- Ba$_{2}$SI$_{2}$ (Ibam): HSE06@PBE theoretical band gap 3.69 eV
- Hf3TiCN3 (P4mm), +2% biaxial strain in the (110) plane, other dimensions held: rev-vdW-DF2 density of states within about 0.2 eV of the Fermi level 0.312 states/eV per atom
- zinc blende InP, +1.2% shear, axes [110] and [001]: GGA-PBE mean distance to the nearest neighbour 2.575 Å, shortest distance from P to its first shell of neighbours 2.575 Å, longest distance from P to its first shell of neighbours 2.586 Å
- Ga2AlP3 (I-4m2), +1.5% biaxial strain in the (001) plane: GFN1-xTB (tight binding) energy relative to the unstrained cell 3.102 meV/atom, mean in-plane stress, positive in tension 1.496 GPa